compound & case & functional & remark & result \\
\hline
amorphous Ga2O3 & metal with a share of the trapped electrons at an O vacancy holding one H (charge -1; with two electrons trapped on metals) & r²SCAN ΔSCF & not checked against measurements; a learned potential made the glass; some sites aren't minima in HSE06; some sites include a lasting rearrangement of the glass & dispersion (1 s.d.) of gallium 2p core-level shifts among the 52 such sites occupied by gallium 0.30 eV \\
amorphous In-Ga-Zn oxide (In:Ga:Zn = 1:1:2) & metal atom (of those within 4 Å) whose 1s level changes most at an O vacancy (charge +2) & HSE06 ΔSCF on r²SCAN geometries & not checked against measurements; a learned potential made the glass; some sites aren't minima in HSE06; most sites include a lasting rearrangement of the glass & dispersion (1 s.d.) of gallium 2p core-level shifts among the 6 such sites occupied by gallium 0.31 eV \\
non-crystalline In-Ga oxide of metal composition In:Ga = 2:1 & metal atom (of those within 4 Å) whose 1s level changes most at interstitial H (charge +1) & LAK ΔSCF on r²SCAN geometries & not checked against measurements; a learned potential made the glass; some sites include a lasting rearrangement of the glass & dispersion (1 s.d.) of gallium 2p core-level shifts among the 14 such sites occupied by gallium 0.17 eV; dispersion (1 s.d.) of indium 3d core-level shifts among the 19 such sites occupied by indium 0.25 eV \\
a-InGaZnO (In:Ga:Zn = 2:3:1) & metal atom (of those within 4 Å) whose 1s level changes most at interstitial H (charge +1) & HSE06 ΔSCF on r²SCAN geometries & not checked against measurements; a learned potential made the glass; some sites include a lasting rearrangement of the glass & dispersion (1 s.d.) of gallium 2p core-level shifts among the 20 such sites occupied by gallium 0.24 eV \\
a-InGaZnO (In:Ga:Zn = 2:1:1) & nearest metal to an H on metal at interstitial H (charge -1) & HSE06 ΔSCF on r²SCAN geometries & not checked against measurements; a learned potential made the glass; some sites include a lasting rearrangement of the glass; most sites probably have a lower form & dispersion (1 s.d.) of gallium 2p core-level shifts among the 8 such sites occupied by gallium 0.35 eV \\
non-crystalline Ga-Zn oxide of metal composition Ga:Zn = 1:1 & metal with a share of the trapped electrons at an O vacancy holding one H (charge -1; with two electrons trapped on metals) & HSE06 ΔSCF on r²SCAN geometries & not checked against measurements; a learned potential made the glass; some sites include a lasting rearrangement of the glass & dispersion (1 s.d.) of gallium 2p core-level shifts among the 29 such sites occupied by gallium 0.30 eV \\
a-InGaZnO (In:Ga:Zn = 3:2:1) & metal with a share of the trapped electrons at an O vacancy holding one H (charge -1; with two electrons trapped on metals) & r²SCAN ΔSCF & not checked against measurements; a learned potential made the glass; most sites may ionize in a larger cell; some sites include a lasting rearrangement of the glass; most sites are probably less stable than at charge +1 & dispersion (1 s.d.) of gallium 2p core-level shifts among the 18 such sites occupied by gallium 0.29 eV; dispersion (1 s.d.) of indium 3d core-level shifts among the 39 such sites occupied by indium 0.29 eV \\